Calculated properties

Calculations on a two-dimensional (2D) nanosheet of S₃SeSnTi [Pm, No. 6] (2 layers) with r2SCAN+rVV10 (remark: doubtful) yield a work function of 6.27 eV. With PBE, we obtain for Cu3TaSe2S2 [Cmm2] a density of 5.481 g/cm³, a mean distance to the nearest neighbour of 2.368 Å, a lattice constant a of 7.844 Å, a lattice constant b of 8.128 Å, a lattice constant c of 5.642 Å and a mean distance from S to its 4 nearest neighbours of 2.348 Å. Calculations on InAlGa2O6 [P1] with HSE06@PBE yield a calculated widest gap near the Fermi level of 3.688 eV and a calculated gap between filled and empty levels of 3.688 eV. With rev-vdW-DF2, we obtain for a two-dimensional (2D) nanosheet of GeO₃Ti [R3̄, No. 148] (2 layers) an electron affinity of 4.14 eV.